low-density SiO2 glass, one CO molecule, static geometry at the minimum-energy site of one simulation cell, centre 3.05 Å from the closest atom of the guest-free glass, closest contact C···O = 2.93 Å / r²SCAN+rVV10 (remark: the glass is a bond-switching model) / net AIM charge on the molecule: 0.00 e / bond distance within the molecule: 1.136 Å / largest shift in position of a host atom: 0.07 Å / ΔE_strain of the amorphous host: 0.01 eV